First-principles data

With LDA, we obtain for the (110) surface plane of tetragonal CoCrTi2 (P4/mmm) (8.4 Å thick film) a WF of 4.29 eV.
With r2SCAN, we obtain for the (100) surface plane of tetragonal Fe2YGeP (I4mm) (7.7 Å thick film) (remark: doubtful) a WF of 4.10 eV.
With SCAN+rVV10, we obtain for the (010) surface plane of monoclinic CuHf2Ge (P21/m) (5.6 Å thick film) a WF of 3.97 eV.
Calculations on the (100) surface plane of tetragonal SnGaAg2Ba (P4/nmm) (11.8 Å thick film) with r2SCAN yield a WF of 3.58 eV.
Calculations on the (100) surface of Sr2IrO3 (Immm) (5.5 Å film) with r²SCAN+D3(BJ) yield a WF of 3.35 eV.
With OFR2, we obtain for the (110) surface plane of cubic MnWVTi (F-43m) (10.6 Å thick film) a WF of 4.55 eV.
Calculations on the (100) surface plane of orthorhombic Sc2SbS (Pnma) (9.9 Å thick film) with EV93 yield a WF of 3.78 eV.
Calculations on a 2D sheet of monoclinic VHfS2Se2 (C2/m) (layer count 2) with HSE06+D3(BJ) (remark: doubtful) yield a WF of 6.16 eV.
With r²SCAN+SOC, we obtain for the (110) surface plane of tetragonal La4Mg3Ge (P4/mmm) (13.9 Å thick film) a WF of 3.29 eV.
When Fe (Im-3m) is measured, the work function is 4.4 eV ((001) face, approximate value). Calculations on the (001) surface plane of A15 iron (7.2 Å thick film) with r²SCAN+rVV10 yield a WF of 3.89 eV.
Calculations on the (110) surface plane of cubic InZnNiPd (F-43m) (6.5 Å thick film) with PBEsol yield a WF of 4.69 eV.
With PBEsol, we obtain for the (10-10) surface plane of trigonal Rh2Ir7 (P-31m) (8.1 Å thick film) a WF of 4.98 eV.
With PBEsol, we obtain for the (100) surface of CaMgAg5 (I-4m2) (10.6 Å film) a WF of 4.08 eV.
With r2SCAN, we obtain for a (001) film of LaRuIn4 (about 15 Å thick (on the ordered crystal's own axes)) a WF of 3.37 eV.
With r2SCAN, we obtain for the (110) surface plane of monoclinic V3S4 (trivanadium tetrasulfide) (C2/m) (12.2 Å thick film) (remark: not the ground state; doubtful) a WF of 4.96 eV.
With HSE12s, we obtain for the (10-11) surface of Au8AgZn6 (R-3) (11.9 Å film) (remark: doubtful: the cells may differ in a second way, such as a distortion that only some of them made, so their differences needn't come from the stated change) a WF of 4.35 eV.